{"compound": "gas-phase ion-pair formation e⁻ + InMe2(iBu) → InMe(iBu)⁺ + CH3⁻ + e⁻", "method": "r2SCAN-D4//ωB97X-D3(BJ)", "remark": "not checked against measurements", "thermochemical threshold at 0 K [eV]": 8.15}
{"compound": "gas-phase dissociative ionization e⁻ + GaMe(nBu) → GaMe + nBu⁺ (rearranged) + 2 e⁻", "method": "r2SCAN-D4//ωB97X-D3(BJ)", "remark": "not checked against measurements", "thermochemical threshold at 0 K [eV]": 8.35}
{"compound": "the gas-phase dissociative ionization e⁻ + AlMe3(PH3) → AlMe3 + PH3⁺ + 2 e⁻", "method": "PBE0-D3(BJ)//ωB97X-D3(BJ)", "remark": "not checked against measurements", "thermochemical threshold at 0 K [eV]": 10.19}
{"compound": "gas-phase dissociative electron attachment e⁻ + SnH2Me → SnHMe + H⁻", "method": "PBE0-D3(BJ)//ωB97X-D3(BJ)", "remark": "not checked against measurements", "thermochemical threshold at 0 K [eV]": 1.41}
{"compound": "PBr2 + Cl⁺ + 2e⁻ channel in the electron ionization of gas-phase PClBr2", "method": "ωB97M-V//ωB97X-D3(BJ)", "remark": "not checked against measurements", "thermochemical threshold at 0 K [eV]": 16.25}
{"compound": "gas-phase dissociative electron attachment e⁻ + AcOMe → OAc⁻ + CH3", "system": "parent molecule: methyl acetate", "method": "PBE0-D3(BJ)//ωB97X-D3(BJ)", "remark": "not checked against measurements", "thermochemical threshold at 0 K [eV]": 0.52}
{"compound": "the gas-phase dissociative ionization e⁻ + RhMeCl2 → RhMeCl⁺ + Cl + 2 e⁻", "method": "PBE0-D3(BJ)//ωB97X-D3(BJ)", "remark": "not checked against measurements; a ground state's spin is unsure", "thermochemical threshold at 0 K [eV]": 11.66}
{"compound": "reaction SnF2(OH)(g) + e⁻ → SnF(OH)⁻(g) + F(g)", "method": "PBE0-D3(BJ)//ωB97X-D3(BJ)", "remark": "not checked against measurements", "thermochemical threshold at 0 K [eV]": 1.87}